Crystal & Symmetry & System & Method & Remark & Result \\
\hline
BaAg4As2 & P42/mnm & - & PET-MAD-S 1.6 (machine-learned potential) & - & bulk modulus B 62 GPa \\
CaMgMo$_{2}$O$_{8}$ & P422, tetragonal & - & MACE-MPA-0+D3(BJ) (machine-learned potential) & - & ω$_{max}$(Γ) of the simulation cell 829.0 cm^-1 \\
Fe$_{3}$Pt$_{4}$Cu & P4/mmm, tetragonal & - & SevenNet-l3i5 (machine-learned potential) & - & elastic constant C$_{44}$ 65.97 GPa; ν$_{H}$ 0.394 \\
La$_{4}$Zn$_{2}$In & R$\bar{3}$m, rhombohedral & (10$\bar{1}$1) surface plane, slab thickness = 8.9 Å & WC & - & electronic density of states near the Fermi level (within about 0.2 eV) 0.989 states/eV per atom \\
NiAs-type SnCu & - & arsenic atom occupying a copper lattice site (As$_{Cu}$), 6.25% As doping & HSE06 & - & electronic density of states near the Fermi level (within about 0.4 eV) 0.308 states/eV per atom \\
TiIrAl$_{3}$ & Pm$\bar{3}$m, cubic & neutral hydrogen interstitial (H$_{i}$), 30-atom supercell, referenced to the pure elements & r2SCAN+rVV10 & doubtful: it includes the strain energy of another functional's geometry & defect formation energy 0.8 eV \\
Ba2SrB2O6 & C2/m & (100) surface, 8.5 Å film & N12 & - & computed E$_{g}$ 2.6 eV \\
In$_{4}$Al$_{4}$N$_{2}$AsP$_{5}$ & Imm2, orthorhombic & - & AM05 & doubtful: it includes the strain energy of another functional's geometry & enthalpy of formation -0.3 eV/atom \\
Ca$_{2}$IrPdZn & Imm2, orthorhombic & - & PET-MAD-S 1.6 (machine-learned potential) & - & enthalpy of formation -0.6 eV/atom \\
InSb2Se & - & neutral Se-on-In antisite in a sheet, 36-atom cell & BLYP & - & electronic density of states near the Fermi level (within about 0.4 eV) 0.393 states/eV per atom \\
LaCrF$_{6}$ & Fm$\bar{3}$m, cubic & - & r2SCAN+rVV10 & - & enthalpy of formation -3.7 eV/atom \\
FeCo2Ga & Fm-3m & Cd substituting for Co, 1 in 16 & LDA & - & electronic density of states near the Fermi level (within about 0.4 eV) 0.800 states/eV per atom; DOS spin polarization near E$_{F}$ -42.93 %; net spin magnetisation per cell 38.45 μB; maximum spin magnetic moment on a single atom 2.679 μB \\